Calculations on the (212) surface of InSn (P4/mmm) with r2SCAN+rVV10 yield a work function φ of 4.14 eV. With DFT (r2SCAN), we obtain for a (211)-oriented surface of cubic CoNi (Pm-3m) a work function φ of 4.62 eV. With DFT (r2SCAN), we obtain for a (10-1)-oriented surface of monoclinic Sc3SiSe2 (C2/c) a work function φ of 3.51 eV. Calculations on a (10-12)-oriented surface of hexagonal V4SiC3 (P63/mmc) with DFT (r2SCAN) yield a work function φ of 3.89 eV. With DFT (r2SCAN), we obtain for a (121)-oriented surface of orthorhombic Co2NiB (Pnma) a work function φ of 4.81 eV. With DFT (r2SCAN), we obtain for the (112) surface of CuAl2-type Ta2Ni (I4/mcm) (no spin) a work function φ of 4.30 eV. Calculations on a (0001)-oriented surface of rhombohedral CaY3O2N2 (R-3m) with DFT (r2SCAN) yield a work function φ of 3.46 eV. With r2SCAN+rVV10, we obtain for a (10-12)-oriented surface of hexagonal ZrPd2Be3 (P6/mmm) a work function φ of 4.23 eV. With DFT (r2SCAN), we obtain for the (110) surface of WBe2 (Fd-3m) a work function φ of 4.82 eV. Calculations on a (010)-oriented surface of orthorhombic SnAs2 (Pnnm) with DFT (r2SCAN) yield a work function φ of 4.66 eV. With DFT (r2SCAN), we obtain for the (211) surface of Ni4SiB (P4/nbm) (no spin) a work function φ of 4.99 eV. Calculations on a (111)-oriented surface of antifluorite Rh2As with DFT (r2SCAN) yield a work function φ of 4.69 eV. With DFT (r2SCAN), we obtain for a (20-21)-oriented surface of trigonal NiPtPb2 (P-3m1) (ISPIN = 1) a work function φ of 4.16 eV. Calculations on the (02-21) surface of Sn2Sb (P-3m1) with r2SCAN+rVV10 yield a work function φ of 4.25 eV. With r2SCAN+rVV10, we obtain for a (011)-oriented surface of orthorhombic YBeGe2 (Cmcm) a work function φ of 3.74 eV. Calculations on a (0001)-oriented surface of trigonal Al2Ti6N9H2 (P-3m1) with DFT (r2SCAN) yield a work function φ of 1.52 eV. Calculations on a (10-2)-oriented surface of monoclinic Co2Al9 (P21/c) (ISPIN = 1) with DFT (r2SCAN) yield a work function φ of 4.12 eV. With DFT (r2SCAN), we obtain for a (11-20)-oriented surface of rhombohedral Nd3Dy3Pb2C2 (R-3m) a work function φ of 2.49 eV. Calculations on a (010)-oriented surface of orthorhombic LiGa2 (Imma) with DFT (r2SCAN) yield a work function φ of 3.39 eV. Calculations on a (011)-oriented surface of orthorhombic Mg2TiB6 (Pbam) with DFT (r2SCAN) yield a work function φ of 4.21 eV. With DFT (r2SCAN), we obtain for the (10-1) surface of CaNi3O5 (P21/m) a work function φ of 3.83 eV. Calculations on a (40-1)-oriented surface of monoclinic In3S4 (C2/m) with DFT (r2SCAN) yield a work function φ of 4.18 eV. With r2SCAN+rVV10, we obtain for a (001)-oriented surface of tetragonal Hf4NbTe2 (I4/mmm) a work function φ of 3.95 eV. Calculations on a (001)-oriented surface of tetragonal MgZrSb (P4/nmm) with DFT (r2SCAN) yield a work function φ of 3.80 eV.